HSE06 ΔSCF on r²SCAN geometries run on amorphous InGaZnO4 of low density (5.53 g/cm³), In atom (neighbours O at 2.09, 2.11, 2.17, 2.18, 2.21 and 2.47 Å; nearest metal Zn at 2.77 Å), defect-free, quenched sample 2 (remark: not checked against measurements; a learned potential made the glass) finished: EB(In 3d) − ⟨EB(In 3d, defect-free film)⟩ = 0.17 eV
transition-state theory on rev-vdW-DF2//r²SCAN+rVV10 run on amorphous SiO2 with 4.1 OH per nm², etch step (*O)2Si(OH)2 + H2O(g) + H2O(g) → (*O)Si(OH)3 + *OH + H2O(g) (H2O breaking the Si-O back bond, with a second H2O as the proton's relay; once the site has reacted with 1 H2O), at the Si that starts bonded to O at 1.62, O at 1.63, O at 1.63 and O at 1.64 Å, whose 1.63 Å bond breaks, 1.45 nm² cell (remark: r2SCAN+rVV10 missed its lab check on barriers; a higher saddle may lie on the way; one patch of a glass that a learned potential made; one site of one small amorphous model; the surface is metastable, as it has a lower form) finished: log base 10 of the per-second reaction rate constant of the adsorbed species at 25 °C = -7.9, log base 10 of the per-second reaction rate constant of the adsorbed species at 250 °C = 0.0, log base 10 of the per-second reaction rate constant of the adsorbed species at 600 °C = 4.2